Computed values

[r2SCAN] Ag3AsSe4 (P-43m): DOS within ~0.4 eV of EF = 0.383 states/eV per atom
[r2SCAN] tetragonal Mg2Rh5GaB2 (P4/mbm, #127), chlorine on the boron site, 1 in 8: DOS within ~0.4 eV of EF = 0.287 states/eV per atom
[r2SCAN] tetragonal Ca3Cu2O4Br2 (I4/mmm, #139): DOS within ~0.4 eV of EF = 0.135 states/eV per atom
[r2SCAN] tetragonal Ba2CuZn7 (P-4m2, #115): DOS within ~0.4 eV of EF = 0.548 states/eV per atom
[r²SCAN-L] hexagonal BaPd6Sb4 (P-6m2, #187): DOS within ~0.4 eV of EF = 0.497 states/eV per atom
[HSE06+D3(BJ)] monoclinic TiMo2S6 (Cm, #8): DOS within ~0.4 eV of EF = 0.122 states/eV per atom
[HSE06] LaIr2PdAl4 (R-3m), Ga substituting for Al (13-fold site), 1 in 16: DOS within ~0.4 eV of EF = 0.304 states/eV per atom
[HSE06] hexagonal LaPt6Ge3Si (P-6m2, #187): DOS within ~0.4 eV of EF = 0.286 states/eV per atom
[HISS] YMnCrSi2 (I-4m2), neutral C interstitial, 25-atom cell: DOS within ~0.4 eV of EF = 0.255 states/eV per atom, electron spin polarization in an energy window around EF = 5.46 %, total spin moment ms of the cell = 2.491 μ_B, maximum site-projected spin moment = 4.051 μ_B
[OFR2] YWO4 (C2/c), neutral H interstitial, 24-atom cell: DOS within ~0.4 eV of EF = 0.303 states/eV per atom
[r2SCAN] TiCo4Pt (F-43m), neutral Co vacancy, 24-atom cell (remark: doubtful): DOS within ~0.4 eV of EF = 0.962 states/eV per atom, electron spin polarization in an energy window around EF = -51.92 %, total spin moment ms of the cell = 23.83 μ_B, maximum site-projected spin moment = 1.899 μ_B
[r²SCAN-L] orthorhombic molybdenum diphosphide (Cmc21, #36), palladium on the molybdenum site, 1 in 12: DOS within ~0.4 eV of EF = 0.237 states/eV per atom
[PBEsol] monoclinic TiSbTe (C2/m, #12), neutral antisite titanium on the tellurium sublattice, 30-atom cell (remark: doubtful: the average over energy may be far from the value at the Fermi level itself, and can even change the other way): DOS within ~0.4 eV of EF = 0.502 states/eV per atom
[LDA] rhombohedral Ta3WC3 (R3m, #160): DOS within ~0.4 eV of EF = 0.401 states/eV per atom
[r2SCAN] rhombohedral LaRh2NiGa4 (R-3m, #166), neutral gallium vacancy defect (13-fold site), 32-atom cell: DOS within ~0.4 eV of EF = 0.429 states/eV per atom
[PBEsol] tetragonal Rb2NiBr4Cl2 (I4/mmm, #139), neutral rubidium self-interstitial, 36-atom cell: DOS within ~0.4 eV of EF = 0.273 states/eV per atom